Computed values

compound	system	functional	remark	initial-state contribution to the O 1s binding energy shift from the average over O atoms in the defect-free film [eV]	O 1s binding energy shift in the initial-state approximation, relative to the same atom without the defect [eV]
a-In-Ga-O (cation ratio In:Ga = 2:1)	O atom (bonded to 2 In and 1 Ga; 3.08 Å from the defect) at interstitial H (charge -1; as a hydroxyl; nearest metals Ga at 2.4 Å, In at 2.6 Å, Ga at 2.8 Å, In at 3.0 Å and In at 3.1 Å)	r2SCAN meta-GGA	not checked against measurements; a learned potential made the glass; metals trap two of the electrons, and in HSE06 such forms are almost never as stable as charge +1; without the cell's charged background, about 0.2 eV higher per unit of positive charge; with the core hole its sign may differ	-0.69	-0.09
a-In-Zn-O (cation ratio In:Zn = 1:3)	O atom (bonded to 3 In and 1 Zn; 3.76 Å from the defect) at interstitial H (charge -1; as H on metal; nearest metals Zn at 1.7 Å, In at 1.9 Å, Zn at 2.2 Å, In at 2.5 Å and Zn at 2.9 Å)	r2SCAN meta-GGA	not checked against measurements; a learned potential made the glass; usually not the lowest form at this charge; without the cell's charged background, about 0.2 eV higher per unit of positive charge; with the core hole its sign may differ	0.09	-0.07
Ga2O3 (amorphous)	O atom (bonded to 4 Ga; 3.14 Å from the defect) at interstitial H (charge +1; as a hydroxyl; nearest metals Ga at 2.3 Å, Ga at 2.6 Å, Ga at 2.7 Å, Ga at 2.7 Å and Ga at 2.9 Å)	r2SCAN meta-GGA	not checked against measurements; a learned potential made the glass; without the cell's charged background, about 0.2 eV higher per unit of positive charge; with the core hole its sign may differ	0.44	0.22
a-InGaZnO4 (cooling rate 3 K/ps)	O atom (bonded to 1 In, 1 Ga and 2 Zn; 3.85 Å from the defect) at interstitial H (charge +1; as a hydroxyl; nearest metals Ga at 2.4 Å, Zn at 2.5 Å, In at 2.9 Å, Zn at 3.0 Å and Ga at 3.3 Å)	r2SCAN meta-GGA	not checked against measurements; a learned potential made the glass; without the cell's charged background, about 0.2 eV higher per unit of positive charge; with the core hole its sign may differ	0.11	0.25